Simulation summary

[DD-PBE0 on HSE06 geometries] sapphire (alumina), Ta on the Al site (Ta(Al)), charge +1, spin 1/2, about C1 symmetry, nucleus: Ta with 6 O at 1.91 to 2.09 Å, part of the defect and with the most spin (remark: transition-metal guests' couplings missed their lab check; much of the isotropic part may be the PAW potential's error; the PAW potential made test molecules' isotropic parts too large; the orbital term is left out, and may be large; the isotropic part lacks core polarization): ¹⁸¹Ta isotropic hyperfine constant a = -626 MHz
[HSE06] HZO [Pc], Ta on the Hf site adjacent to Mg on the Hf site (Ta(Hf)–Mg(Hf)), polar orthorhombic phase, Hf and Zr in alternate (001) planes, charge -2, spin 1/2, about C1 symmetry, nucleus: Ta with 7 O at 2.01 to 2.31 Å, part of the defect and with the most spin (remark: transition-metal guests' couplings missed their lab check; much of the isotropic part may be the PAW potential's error; the PAW potential made test molecules' isotropic parts too large; the orbital term is left out, and may be large; the isotropic part lacks core polarization; in a test radical the isotropic part was over 25% off the all-electron value): ¹⁸¹Ta isotropic hyperfine constant a = -463 MHz
[PBEsol on HSE06 geometries] monoclinic ZrO2 [P21/c], Hf on Zr's site next to Ta on Zr's site, charge 0, spin 1/2, about C1 symmetry, nucleus: Ta with 7 O at 2.01 to 2.24 Å, part of the defect and with the most spin (remark: transition-metal guests' couplings missed their lab check; much of the isotropic part may be the PAW potential's error; the PAW potential made test molecules' isotropic parts too large; the orbital term is left out, and may be large; the isotropic part lacks core polarization): ¹⁸¹Ta isotropic hyperfine constant a = -217 MHz
[DD-PBE0 on HSE06 geometries] HfO2 [Pca21], La on Hf's site next to Ta on Hf's site, charge +1, spin 1/2, about C1 symmetry, nucleus: Ta with 7 O at 1.93 to 2.24 Å, part of the defect, 5.1 Å from the atom with the most spin (remark: transition-metal guests' couplings missed their lab check; a lower, rearranged state exists; the PAW potential made test molecules' isotropic parts too large; the electron may be partly the host's own; the isotropic part lacks core polarization): ¹⁸¹Ta isotropic hyperfine constant a = -1.02 MHz
[HSE06] diamond-cubic germanium [Fd-3m], Ta substitutional (Ta(Ge)), at the measured lattice, charge -1, spin 1, about Td symmetry, nucleus: Ta with 4 Ge at 2.52 Å, part of the defect and with the most spin (remark: transition-metal guests' couplings missed their lab check; much of the isotropic part may be the PAW potential's error; the PAW potential made test molecules' isotropic parts too large; the orbital term is left out, and may be large; the isotropic part lacks core polarization; in a test radical the isotropic part was over 25% off the all-electron value): ¹⁸¹Ta isotropic hyperfine constant a = -94.3 MHz